Calculated properties

formula & symmetry & case & experiment & theory & remark & result \\
\hline
CoFe$_{3}$Rh$_{8}$O$_{16}$ & P$\bar{4}$m2 & - & - & r2SCAN+U & - & V/N 11 Å³/atom \\
Sc3GeTe2 & Immm & (001) surface & - & r2SCAN+rVV10 & - & work function 3.5 eV \\
ordered In$_{0.5}$Al$_{0.5}$F$_{3}$(11$\bar{2}$6) slab & R$\bar{3}$ & - & - & r2SCAN & - & surface energy per unit area 0.9 J m⁻² \\
Ba$_{3}$FeMo$_{2}$O$_{9}$ & P4/mmm & - & - & r2SCAN & - & net magnetization 0.0 Bohr magnetons per atom \\
LiGe & I4$_{1}$/amd & - & LiGe (I41/a): density = 3.75 g/cm³ & r2SCAN & - & mass density 4.21 g/cc; energy relative to competing phases 34 meV per atom; cohesive energy E$_{c}$ 3.00 eV per atom; DOS(E$_{F}$) 0.20 per eV per atom \\
Hg2CdSe2S & Cmc21 & - & - & r2SCAN+rVV10 & - & bulk modulus 56 GPa \\
Sb$_{3}$AsO$_{6}$ & P2$_{1}$ & - & - & r2SCAN+rVV10 & - & bulk modulus 21 GPa \\
ordered Hf$_{0.75}$Ti$_{0.25}$N & R$\bar{3}$m & - & - & r2SCAN & - & V/N 11 Å³/atom \\
Y$_{2}$SnS$_{5}$ & Imm2 & - & - & r2SCAN & - & bulk modulus 43 GPa \\
CeCdN$_{2}$(01$\bar{1}$3) slab & P3m1 & - & - & r2SCAN & may be polar & surface energy per unit area 1.2 J m⁻² \\
HgGa$_{2}$Si$_{2}$Se$_{2}$ & R$\bar{3}$m & - & - & TASK & - & calculated electronic band gap 1.9 eV \\
BaOs4B4 & P42/n & - & - & r2SCAN, with independent particles & - & thin-film extinction coefficient (k) at λ = 248 nm 2.52; index of refraction of the film at 248 nm 2.18 \\